Simulation summary

We ran PBEsol+D3(BJ) on a neutral Hg vacancy (site 4 of 7) in ordered Cd0.125Hg0.875S0.375Te0.625 (space group P1) (32-atom cell, from the pure elements) (remark: doubtful: it includes the strain energy of another functional's geometry) and found that its E_f is 2.16 eV.

When a (100)-oriented Y3Ni2Si2 surface (space group Immm) (10.0 Å film) is calculated with r2SCAN+rVV10, the DOS near EF (about ±0.2 eV) is 0.796 states/eV per atom.

When a thin film exposing the (110) face of CaY2Ru (about 10 Å thick (on the ordered crystal's own axes), with Sr for the outermost Ca) is calculated with DFT-HSE06, the computed band gap is 0.00 eV.

We ran DFT (LDA) on Sc3Zr (space group P4/mmm) (remark: doubtful: it includes the strain energy of another functional's geometry) and found that its E_form is 0.06 eV per atom.

We ran DFT-r2SCAN on a neutral O vacancy (next to 2 Ga) in Ba2GaNbO6 (space group P4/mmm) (30-atom cell, from the pure elements) and found that its E_f is 4.71 eV.

We ran DFT-r2SCAN on Ir3Ga2Al (space group P4/mmm) and found that its length of lattice vector a is 3.011 Å and its unit-cell parameter c is 9.068 Å.

We ran r2SCAN+SOC on a (001)-oriented IrGe4 surface (space group Ccce) (11.4 Å film) and found that its electron work function is 4.50 eV.

When an O atom occupying a N lattice site (site 3 of 6) in Nb6WCN6 (space group Cm) (1 in 12) is calculated with DFT-HSE06, the substitutional energy is -0.91 eV.

When a (010)-oriented Au3Cu2In surface (space group Cmmm) (19.4 Å film) is calculated with MACE-MPA-0 (machine-learned potential), the surface energy is 0.66 J/m2.

When Ba2La4Sb3O2 (space group I4/mmm) is calculated with MACE-MPA-0 (machine-learned potential), the E_form is -1.80 eV per atom.

When BaSr5O6 (space group C2/m) is calculated with SG4, the orientationally averaged electronic relative permittivity εr,∞ is 3.985 and the n∞ (orientational average) is 1.996.

When KNCO (space group R3m) is calculated with DFT-HSE06, the computed band gap is 5.76 eV.

When the (110) surface of ZrNi5Al4 (space group P4/mmm) (8.2 Å film) is calculated with HISS (remark: doubtful: it includes the strain energy of another functional's geometry), the surface energy is 1.74 J/m2.

We ran r2SCAN+SOC on a Lu atom occupying a Pd lattice site in TaPd (space group P4/nmm) (1 in 16) and found that its DOS near EF (about ±0.4 eV) is 0.664 states/eV per atom.

When a neutral Ti-on-Zr antisite in ZrTiPd2Cu2Al2 (space group P-4m2) (32-atom cell) is calculated with DFT-r2SCAN, the DOS near EF (about ±0.4 eV) is 0.447 states/eV per atom.

When LiDySe2 (space group R-3m) is calculated with DFT-PBEsol, the DOS near EF (about ±0.4 eV) is 1.165 states/eV per atom, the degree of spin polarisation around EF is -94.54 % and the maximum local spin moment is 4.799 μB.

We ran vdW-DF-C09 on a (11-20)-oriented SrAl2H2 surface (space group P-3m1) (13.5 Å film) and found that its DOS near EF (about ±0.2 eV) is 0.292 states/eV per atom.

When a Se atom occupying a P lattice site in Rh4SiP (space group R-3m) (1 in 4) is calculated with DFT-PBEsol, the DOS near EF (about ±0.4 eV) is 0.513 states/eV per atom.

We ran DFT-HSE06 on a (10-10)-oriented CaHgSn surface (space group P63mc) (12.5 Å film) and found that its computed band gap is 0.00 eV.

When Sb12P2Se14Te7 (space group P1) (middle pair) is calculated with DFT (LDA) (remark: doubtful: it includes the strain energy of another functional's geometry), the pair binding energy (negative = bound) is 0.046 eV.

We ran HISS on the (11-20) surface of YPd2ZnGa2 (space group P-3m1) (8.5 Å film) (remark: doubtful: it includes the strain energy of another functional's geometry) and found that its surface energy is 1.33 J/m2.

When Cl substituting for Se (next to 2 Hf and 1 Te) in a sheet of HfTeSe4 (1 in 24) is calculated with AM05 (remark: doubtful: it includes the strain energy of another functional's geometry), the substitutional energy is -0.21 eV.

When a neutral Cu vacancy in Hf2CuAs4 (space group P-4m2) (28-atom cell, from the pure elements) is calculated with DFT-PBEsol, the E_f is 0.42 eV.

When a (001)-oriented In2HfO5 surface (space group Cmcm) (16.1 Å film) is calculated with r2SCAN+D3(BJ), the surface energy is 1.37 J/m2.